Calculated properties

| Crystal | System | Method | Remark | Outward kinetic energy left to the fragment of 1 Al and 1 Cl once it has escaped (estimated after a recoil of 20.39 eV) [eV] |
|---|---|---|---|---|
| reconstructed OH-terminated amorphous Al2O3 after addition of HCl at 0.9 per nm² | recoil ejection of AlCl from the surface, kick along the outward normal to the group fragment of 1 Al and 1 Cl as a whole, which has 4 Al-O bonds to the surface and whose Al lies 2.50 Å below the highest atom, 1.11 nm² cell at 0 K | r2SCAN molecular dynamics | not checked against measurements; a learned potential made the glass; it's so stretched that it may come apart | 2.30 |